cubic IrY2Li (Fm-3m) by r2SCAN meta-GGA -> ε2 at 0.5 eV excluding the intraband (Drude) term 27, ε2 at 0.75 eV excluding the intraband (Drude) term 22, ε2 at 1 eV excluding the intraband (Drude) term 19, ε2 at 1.25 eV excluding the intraband (Drude) term 16, ε2 at 1.5 eV excluding the intraband (Drude) term 13, ε2 at 2 eV excluding the intraband (Drude) term 10
triclinic CoPb2PoO6 (P-1) by HSE06 hybrid DFT -> calculated lowest direct bandgap 1.31 eV, calculated electronic band gap Eg with SOC included 1.19 eV
monoclinic Zn4Au2Ag (P21/m) by r2SCAN meta-GGA -> 450 nm reflectance 77 %, 550 nm reflectance 78 %, 633 nm reflectance 75 %, 650 nm reflectance 75 %
monoclinic RhLa2Ge (P21/m) by r2SCAN meta-GGA -> elastic stiffness constant C44 0.5 GPa, elastic stiffness constant C55 8.5 GPa, elastic stiffness constant C66 15.6 GPa, elastic stiffness constant C15 7.5 GPa, elastic stiffness constant C25 5.0 GPa, elastic stiffness constant C35 15.1 GPa
tetragonal Pt2Sc2La (I4/mmm) by r2SCAN meta-GGA -> product of resistivity and electron mean free path along the least favourable axis 15.4 ×10⁻¹⁶ Ω m², charge-current spin polarization Pj 16 %
orthorhombic Nb3RbO8 (Pmmn) by r2SCAN meta-GGA -> DOS effective mass md* of the conduction band 2.6 mₑ, effective density of states at the conduction band edge at 300 K 1e+20 cm^-3, energy separation to the next conduction band 0.01 eV, hole effective mass mp* 7.3 mₑ, density of states effective mass of holes 11 mₑ, 300 K effective density of valence-band states NV 8.5e+20 cm^-3
hexagonal SnCu2Ba (P63/mmc) by r2SCAN meta-GGA -> calculated band gap 0.00 eV
tetragonal Pt3CoY2Si4 (P-4m2) by r2SCAN meta-GGA (remark: metallic, and in good metals electrons carry most of the heat) -> ratio of bulk to shear moduli (K/G) 2.51, compressional wave velocity 5.12 km s⁻¹, transverse elastic wave velocity vt 2.61 km s⁻¹, mean sound velocity vm 2.92 km s⁻¹, Debye temperature TD 341 K, minimum lattice thermal conductivity 0.88 W/m-K
Sc5Sb3N (P63/mcm) by r2SCAN meta-GGA -> magnetic moment per atom 0.10 μB per atom
rhombohedral Zn3SrK2F12 (R-3m) by HSE06 hybrid DFT -> calculated band gap 0.00 eV
hexagonal In3CoY3Ge2 (P-62m) by r2SCAN meta-GGA -> logarithmic volume derivative of the magnetic moment 3.48, bulk modulus B 80.7 GPa
triclinic C14H10N2O9Re2 (P-1) by r²SCAN+rVV10 -> mean net atomic charge of N from Bader analysis -1.26 e, mean net atomic charge of H from Bader analysis 0.08 e, mean net atomic charge of Re from Bader analysis 1.21 e, mean net atomic charge of C from Bader analysis 0.71 e, mean net atomic charge of O from Bader analysis -1.19 e
monoclinic Er3LaS6 (P21/m) by r²SCAN shifted to the HSE06 gap -> refractive index in the long-wavelength limit 2.49, electronic dielectric constant 6.18, refractive index n (λ = 589 nm) 2.65, birefringence in the long-wavelength limit 0.022, double refraction for 589 nm light 0.027, lowest photon energy with direct absorption coefficient α_dir ≥ 1 μm⁻¹ 2.58 eV
orthorhombic LaK2Cl5 (Pnma) by r²SCAN+rVV10 shifted to the HSE06 gap -> refractive index n along [100] at λ = 589 nm 1.72, RI at 589 nm (along b) 1.72, c-axis refractive index at 589 nm 1.73
YCo5P2 (Immm) by r2SCAN meta-GGA -> ωp 2.47 eV, rms Fermi velocity ⟨v_F²⟩^(1/2) 2.36 ×10⁵ m/s, resistivity–mean free path product (ρλ) 20.6 ×10⁻¹⁶ Ω m², lowest free-carrier plasma energy 2.36 eV, plasma frequency along the direction where it is highest 2.55 eV, resistivity–mean free path product along the best axis 19.1 ×10⁻¹⁶ Ω m²
orthorhombic Sn3PdY4 (Pmm2) by r2SCAN meta-GGA -> electron occupation of the 5p subshell per tin atom 3.0, centroid of the occupied Sn 5p PDOS (EF = 0) -2.33 eV